Simulation summary

| Compound | Case | Theory | Remark | Result |
|---|---|---|---|---|
| Si0.5Ge0.5(100)-(2×1):H with one H per dimer atom | W atom (in F5W; bonded to 5 F, and to Si of the surface) of the adsorbed product of the step Si-H* + WF6 → Si-WF5* + HF, coverage = 0.82/nm2 | HSE06 ΔSCF on r2SCAN+rVV10 geometries | its lab check passed, but had no case like this; one random arrangement of the alloy; its calibration, in a metal, may not carry over; the product may have lower forms; less sure, as electrons probably drifted into a level that the hole pulls down; less sure for a transition metal in a compound | W 4f7/2 BE (vs. E_vac of the adsorbate-free surface, one-point calibration to experiment) 40.41 eV |
| bare W(110) surface | surface W atom (bonded to H and 10 W, and to Si of the adsorbate; level with the adsorbate-free surface's top heavy atom; one of 2 alike) beside reacted SiH3Cl (split into SiH3 (on W) and Cl (on W)), coverage = 0.88/nm2 | RPBE ΔSCF on r2SCAN+rVV10 geometries | its lab check passed, but had no case like this; other products may be lower | W 4f7/2 BE (vs. EF, one-point calibration to experiment) 31.07 eV; EB(W 4f7/2) − EB(substrate W 4f7/2) -0.32 eV |
| bilayer of a-Al2O3 on top of a-InGaZnO4 | added W atom (bonded to 6 O at 1.78 to 2.28 Å; 6.7 Å into the amorphous InGaZnO4 from the interface) at W on Ga's site with added H (charge +4; 6.7 Å into the amorphous InGaZnO4 from the interface) in a stack | PBEsol ΔSCF on HSE06 geometries | atoms' shifts narrowly missed their lab check; one small model of the interface; includes a wider rearrangement of the stack; a final state kept from drawing electrons into an empty level | W 4f7/2 core-level binding energy referenced to the a-InGaZnO4 VBM (calibrated against one experimental line) 33.53 eV |
| α-cristobalite SiO2(101) with 4.9 Q³ silanols/nm² | W atom (in Cl2H2O2W; bonded to 2 O and 2 Cl, and to 2 O of the surface) of the adsorbed product of the step O-WCl3(OH)* + H2O → O-WCl2(OH)2* + HCl (earlier: WCl5 binds at O-H and loses Cl as HCl, then H2O replaces the grafted group's Cl with OH, releasing HCl), coverage = 0.61/nm2 | HSE06 ΔSCF on r2SCAN+rVV10 geometries | its lab check passed, but had no case like this; its calibration, in a metal, may not carry over; the product may have lower forms; about the mean of a spin-split line; less sure for a transition metal in a compound | W 4f7/2 BE (vs. E_vac of the adsorbate-free surface, one-point calibration to experiment) 41.40 eV |